First-principles data

monoclinic HfO2 (space group P21/c), H on O's site, threefold O site, charge -1, H relaxed off the site
functional: HSE06
d(H–Hf) for the nearest Hf atom among the neighbours of H and of its original site: 2.00 angstrom
d(H–Hf) for the 2nd closest Hf neighboring H or its starting site: 2.11 angstrom
H–Hf distance for the 3rd nearest Hf atom among the neighbors of H and of its initial site: 2.18 angstrom
d(H–O) for the nearest O atom among the neighbours of H and of its original site: 2.42 angstrom
d(H–O) for the 2nd closest O neighboring H or its starting site: 2.51 angstrom
H–O distance for the 3rd nearest O atom among the neighbors of H and of its initial site: 2.52 angstrom